| compound | symmetry | functional | bulk modulus [GPa] |
|---|---|---|---|
| Ag3GeTe4 | Pmn21 | PET-OMAD-S (machine-learned potential) | 45 |
| ordered LaGa0.5Al0.5Si2 | Amm2, orthorhombic | PET-MAD-S 1.6 (machine-learned potential) | 64 |
| ZrAuGa | Pnma, orthorhombic | PBEsol | 148 |
| VCu2 | Cmcm, orthorhombic | PET-OMat-S (machine-learned potential) | 136 |